Q: What does DFT (r2SCAN) give for SnCdCu2SeS3 (No. 8)?
A: The volume per atom is 22 Å³ per atom.

Task: estimate the DFT (r2SCAN) result for Nb3Tl2Se6 (No. 155).
Answer: volume per atom 25 Å³ per atom